Crystal; Case; Method; Remark; Result
the gas-phase reaction SiHMe(OEt)2 → SiH2Me(OEt) + MeCHO; -; CCSD(T)//PBE0-D3(BJ); not checked against measurements; reaction enthalpy at 298 K 179.5 kJ/mol
the gas-phase reaction Si(OCH3)3(CH2CH2CH3) + Si(OH)(CH3)(OSiH3)2 → Si(CH3)(OSiH3)2(OSi(OCH3)2(CH2CH2CH3)) + CH3OH; "second reactant: a molecular model of a silanol beside a methyl; surface modeled: a low-k organosilicate"; PBE0-D3(BJ)//ωB97X-D3(BJ); not checked against measurements; enthalpy of reaction at 298 K -39.4 kJ/mol
gas-phase reaction CH3 → CH2 + H; -; PBE0-D3(BJ); -; "reaction enthalpy at 298 K 453.9 kJ/mol; reaction entropy ΔS at T = 298 K and p = 1 bar 115 J/(mol K)"
gas-phase reaction Al(C2H5)2(EtCp) → Al(C2H5)2(CH3) + cyclo[C(CH2)CHCHCHCH]; -; ωB97M-V//PBE0-D3(BJ); not checked against measurements; reaction enthalpy at 298 K 164.5 kJ/mol
the gas-phase insertion MoO2Cl2 + SiCl2 → MoO2(SiCl3)Cl; -; CCSD(T)//ωB97X-D3(BJ); "the same calculation in ωB97M-V missed its lab check on transition metals' reaction enthalpies; a species has a lower, rearranged form"; enthalpy of reaction at 298 K -116.6 kJ/mol
gas-phase reaction Ge(Me-amd)2 + H2O → Ge(OH)(Me-amd) + HMe-amd; Me-amd: N,N'-dimethylacetamidinato; ωB97M-V//PBE0-D3(BJ); not checked against measurements; "reaction enthalpy at 298 K -17.3 kJ/mol; reaction free energy at 298 K and 1 bar -26 kJ/mol; reaction free energy at 500 K and 1 bar -35 kJ/mol; reaction free energy at 700 K and 1 bar -45 kJ/mol"
gas-phase reaction Al(C2H5)2(EtCp) → Al(C2H5)(EtCp) + C2H5; -; rev-vdW-DF2//PBE0-D3(BJ); not checked against measurements; reaction enthalpy at 298 K 277.6 kJ/mol
gas-phase reaction cyclo[C(CH(CH3)2)CH2CH2C(CH3)CHCH] → cyclo[C(CH3)CH2CH2C(CHCH3)CHCH] + CH3; -; RPBE//PBE0-D3(BJ); -; reaction enthalpy at 298 K 223.1 kJ/mol
gas-phase reaction HfMe4 + NH3 → HfMe3(NH2) + CH4; -; CCSD(T)//PBE0-D3(BJ); not checked against measurements; reaction enthalpy at 298 K -122.4 kJ/mol
protonolysis channel of the gas-phase Zn(C₂H₅)₂ + (CH₃)₂NNH₂ reaction leading to Zn(CH₃N(CH₃)NH)(C₂H₅) + C₂H₆; -; CCSD(T)//ωB97X-D3(BJ); -; enthalpy of reaction at 298 K -52.3 kJ/mol
gas-phase reaction Al(NMe2)3 + H2S → Al(NMe2)2(SH) + HNMe2; -; ωB97M(2)//PBE0-D3(BJ); not checked against measurements; reaction enthalpy at 298 K -27.5 kJ/mol
gas-phase reaction BH2(NCO) → BH + HNCO; -; ωB97M-V//PBE0-D3(BJ); not checked against measurements; "reaction enthalpy at 298 K 458.5 kJ/mol; reaction free energy at 298 K and 1 bar 420 kJ/mol; reaction free energy at 500 K and 1 bar 393 kJ/mol; reaction free energy at 700 K and 1 bar 365 kJ/mol"
gas-phase protolysis Ru(C2H5)Cp(CO)2 + HCl → Ru(C2H5)Cl(CO)2 + CpH; -; PW6B95-D3(BJ)//ωB97X-D3(BJ); the same calculation in ωB97M-V missed its lab check on transition metals' reaction enthalpies; enthalpy of reaction at 298 K 96.8 kJ/mol
vapor-phase ligand metathesis of MoF₆ with SiH₂Cl₂ giving MoClF₅ and SiH₂ClF; -; PBE0-D3(BJ)//ωB97X-D3(BJ); not checked against measurements; enthalpy of reaction at 298 K -14.4 kJ/mol
gas-phase reaction NiHCl → Ni + HCl; -; ωB97M(2)//PBE0-D3(BJ); "not checked against measurements; a ground state's spin is unsure; the program warned about an electronic state"; reaction enthalpy at 298 K 182.1 kJ/mol
gas-phase reaction Al(iPr-amd)(CH3)2 → Al(CH3CH(CH3)NC(CH3)NCHCH3)(CH3)2 + CH3; iPr-amd: N,N'-diisopropylacetamidinate; r²SCAN+rVV10//PBE0-D3(BJ); not checked against measurements; reaction enthalpy at 298 K 284.0 kJ/mol